Calculations on an O atom (bonded to 1 Si at 1.69 Å, 1 Zr at 2.17 Å and 1 Hf at 2.24 Å; 3.7 Å from the defect's centre; 1.2 Å into the orthorhombic Hf0.5Zr0.5O2 from the interface) at an O vacancy (charge +2; 2.1 Å into the amorphous SiO2 from the interface) in a stack of o-Hf0.5Zr0.5O2(100) on a-SiO2 with HSE06 ΔSCF (remark: atoms' shifts narrowly missed their lab check; one small model of the interface; the alloy is an ordered stand-in; includes a wider rearrangement of the stack) yield a core-level O 1s binding-energy shift (relative to the mean line inside the orthorhombic Hf0.5Zr0.5O2 without the defect) of 1.23 eV.

Calculations on a surface O atom (bonded to H and Si, and to Hf of the adsorbate; level with the adsorbate-free surface's top heavy atom) beside the adsorbed product of the step Hf-O-H* + SiH(NMe2)3 → Hf-O-SiH(NMe2)2* + HNMe2 (earlier: HfCl4 binds at O-H and loses Cl as HCl, then H2O replaces the grafted group's Cl with OH, releasing HCl (three times)) on OH-terminated α-cristobalite SiO2(101) bearing 4.9 single Si–OH groups per square nanometer (adsorption density 0.61 nm⁻²) with PBEsol ΔSCF on r2SCAN+rVV10 geometries (remark: its lab check passed, but had no case like this; the product may have lower forms) yield a core-level O 1s binding energy (from the vacuum level of the adsorbate-free surface, calibrated to one measured line) of 539.39 eV and a core-level O 1s binding-energy shift (relative to the substrate's own line) of 1.44 eV.

With r2SCAN, we obtain for Ag at the Σ19 (116)[1-10] symmetric tilt grain boundary in bcc Mo (one solute atom per 0.61 nm²) (remark: only its sign was checked against measurements) a Rice-Wang change in the work of separation per solute atom (negative if embrittling) (solute at its most stable site on either fracture surface) of -1.40 eV and a change in the work of separation per area (solute at its most stable site on either fracture surface) of -0.37 J/m².

With r2SCAN on r2SCAN+rVV10 geometries, we obtain for a vacuum-separated HfO2 (111) slab containing 5 cation layers and constructed from the monoclinic structure (space group P21/c) (surface loading of 5 H2O for every 49 Å² of each face) (remark: not checked against measurements) an energy relative to the bulk monoclinic (P21/c) phase and free H2O at 0 K of -132.5 meV per cation.

Calculations on Hacac* on Ir(111) (Hacac: acetylacetone (enol)) with optB88-vdW//rev-vdW-DF2 (remark: the same calculation in rev-vdW-DF2 missed its lab check on binding energies) yield a harmonic free energy of adsorption at 10 Pa (200 °C) of 0.02 eV, a harmonic free energy of adsorption at 10 Pa (300 °C) of 0.32 eV and a harmonic free energy of adsorption at 10 Pa (400 °C) of 0.62 eV.

Calculations on AlCl3 on a GaN(0001) slab with 75% as many Cl as top Ga atoms (coverage 0.95 × 10¹⁴ cm⁻², molecular state) with RPBE-D3//r2SCAN+rVV10 (remark: not checked against measurements; the slab has an unscreened polarization field; counts from the monomer, though the vapour can be largely dimers) yield an adsorption energy (negative if bound) of -0.41 eV.

Calculations on the Σ37 (610)[001] symmetric tilt grain boundary in diamond-cubic Ge with r2SCAN (remark: not checked against measurements; may depend on the cell's size) yield a work of separation to the crystal's plain, relaxed faces of 1.74 J/m².

Calculations on the etch step (*Si)2(*SiF)SiF + HF(g) → (*Si)2SiF2 + *SiHF (HF breaking the Si-Si dimer bond; biaxially strained by -2%) on (2×1) Si(100) with one fluorine atom chemisorbed on each atom of the surface dimers (lateral cell size: 1.14 nm²) with r2SCAN+rVV10 (remark: its k-points omit Γ, so the gap may be too wide) yield a highest occupied level of the slab (before the step, relative to vacuum) of -6.60 eV and a lowest unoccupied level of the slab (before the step, relative to vacuum) of -5.20 eV.

Calculations on gaseous Ir(O2CH) (name: (formato)iridium) with ωB97X-D3(BJ) (remark: a ground state's spin is unsure) yield a shortest Ir-O distance (center to ligand) of 2.065 Å, a longest Ir-O distance (center to ligand) of 2.289 Å and a O-Ir-O angle of 60 degrees.

Calculations on Au solute in copper dialuminide (I4/mcm) (chemical-potential range limited by precipitation of the pure elements or by vacancies forming spontaneously, without other compounds as competing phases) with optB86b-vdW on r2SCAN geometries (remark: the same calculation in r2SCAN missed its lab check; this route is in doubt) yield an equilibrium activation energy of diffusion by Al vacancies, from its most stable site (Cu-rich) of 1.39 eV and an equilibrium activation energy of diffusion by Al vacancies, from its most stable site (Al-rich) of 2.34 eV.

Calculations on Mo(In) in bixbyite indium(III) oxide (Ia-3) (most favourable atomic arrangement for each defect charge) with DD-r2SCAN (remark: not checked against measurements) yield a relaxation volume (charge +1, Fermi level at the valence band top) of -3.7 Å³ and a relaxation volume (charge +1, Fermi level at the conduction band bottom) of 2.0 Å³.

With r2SCAN+rVV10, we obtain for the reaction Si-O + HBr → Si-Br + H-O of one molecule with one Si-O bond in phosphosilicate glass with one P to eight Si (modelled as Si32P4O74) (at one 1.62 Å bond picked as typical, with the attacked Si bonded to 4 O, and the leaving O to 2 Si at an angle of 148° to the bond) (remark: the glass is a bond-switching model; rough, as the saddle's unstable mode wasn't resolved) a zero-point correction to the transition-state energy (relative to the free gas and the empty glass) of 0.09 eV.

With HSE06, we obtain for a H(i)-V(Sn) pair in cassiterite (tin dioxide) (charge -2, spin 1/2, about C1 symmetry, nucleus: O with 2 Sn at 2.07 to 2.10 Å, with the most spin) a net p spin on the atom (in its PAW sphere) of 0.724 electrons.

With r2SCAN+rVV10, we obtain for a-InGaZnO4 with surface OH (rearranged structure) after OH → Br exchange at 3.4 sites/nm² (in-plane supercell area: 1.16 nm2) (remark: a rebuilt layer, which a real surface needn't reach; one patch of a glass that a learned potential made) a shift of the vacuum level from the unmodified surface (against the potential deep in the slab) of 0.71 eV.

Calculations on Mn(Ga) in α-gallium(III) oxide (R-3c) with DD-RSH-CAM yield a distance from the Mn atom to its nearest neighbour, O (charge +4) of 1.84 Å, a displacement of the Mn atom from the lattice site (charge +4) of 0.36 Å, a distance from the Mn atom to its nearest neighbour, O (charge +3) of 1.84 Å, a displacement of the Mn atom from the lattice site (charge +3) of 0.30 Å, a distance from the Mn atom to its nearest neighbour, O (charge +2) of 1.86 Å and a displacement of the Mn atom from the lattice site (charge +2) of 0.22 Å.

With r2SCAN with HSE06 band edges, we obtain for H(i) in monoclinic zirconium dioxide (optimal growth conditions for doping, H at -0.71 eV on a chemical-potential scale where the pure element is 0) (remark: a lower state may be missing; not checked against measurements) a formation energy with Fermi level at valence band top (charge +1) of -1.94 eV, a formation energy with Fermi level at valence band top (charge -1) of 5.88 eV and a formation energy with Fermi level in mid gap of 0.66 eV.

With r2SCAN + Boltzmann transport with electron-phonon scattering, we obtain for MoSi2-type Zr2Cu (remark: this method missed its lab check; the lattice has imaginary phonons at 295 K in one or more functionals) a phonon-limited resistivity at 295 K (along a) of 30.5 μΩ cm, a phonon-limited resistivity at 295 K (along c) of 39.3 μΩ cm, a phonon-limited resistivity at 295 K (from the conductivity's mean over directions) of 33.0 μΩ cm and an electron mean free path at 295 K, as ρλ over the phonon-limited resistivity of 4.97 nm.

Calculations on atomic Cl adsorbed on Rh(211) precovered with 3.7 Cl per nm² (1.07 nm² cell) with rev-vdW-DF2 yield a shortest bond from adsorbate Cl to surface Rh of 2.33 Å.

With LAK on r2SCAN geometries, we obtain for an O atom (bonded to 4 In; 2.32 Å from the defect) at an O vacancy holding two H (charge +2; as one H on metal and a hydroxyl; the missing O was bonded to 3 In and 1 Zn; nearest metals Zn at 1.8 Å, In at 2.1 Å, In at 2.4 Å, In at 2.4 Å and Ga at 3.8 Å) in amorphous In-Ga-Zn oxide (In:Ga:Zn = 2:1:1) (remark: such values missed their lab check; a learned potential made the glass) a quadrupole coupling C_Q of ¹⁷O of 3.68 MHz.

With r2SCAN, we obtain for a V(O)-N(O) pair in θ-aluminum oxide (in the lowest-energy configuration along its migration path) (remark: a rival form or path lies close; not checked against measurements) a lowest principal value of the elastic dipole (positive if it expands the crystal) (charge +1, Fermi level at the valence band top) of 1.2 eV, a middle principal value of the elastic dipole (positive if it expands the crystal) (charge +1, Fermi level at the valence band top) of 3.5 eV and a highest principal value of the elastic dipole (positive if it expands the crystal) (charge +1, Fermi level at the valence band top) of 9.1 eV.

With B3LYP-D4/C-PCM with 12 explicit outer waters, we obtain for aqueous [Sn(HPO4)(OH)4(H2O)]²⁻ (octahedral, singlet, ligand bound by 1 phosphoryl O, protonated at phosphoryl O; ligand, in any protonation state: phosphate) a mean bond length from Sn to the ligand's phosphoryl O of 2.135 Å, a mean bond length from Sn to hydroxide of 2.058 Å, a mean bond length from Sn to water of 2.216 Å, a number of hydrogen bonds donated to the outer waters of 2 and a number of hydrogen bonds accepted from the outer waters of 10.

Calculations on an antiparallel bilayer of PtSe2 on SnS2 midway between AbC AcB and AbC BaC stacking (bottom-up stacking notation, uppercase anions, strained into a commensurate 1×1 cell) with HSE06-D3(BJ) on r2SCAN+rVV10 geometries (remark: not checked against measurements; sensitive to the layer spacing, which this method didn't relax) yield an energy relative to AbC AcB stacking of 32.66 meV per unit cell.

Calculations on Ge–H bond cleavage by F⁻ in the germanium cluster model GeH(GeH3)(OH)–H in aqueous solution (3 extra explicit H2O, [etchant] = 1 M, associative pathway) with LC-ωPBE-D3(BJ)/SMD//B3LYP-D4 (remark: this method missed its lab check; in ωB97M-V/SMD it lies below a neighboring minimum, so is no barrier from that side) yield a Gibbs energy of the third transition state relative to the separated reactants (H transfer, 25 °C) of 147.6 kJ/mol.

Calculations on gaseous FeBr(CO) (name: bromo(carbonyl)iron) with ωB97M-V//ωB97X-D3(BJ) yield a change in the cation's energy on relaxing from the neutral's geometry of -0.74 eV.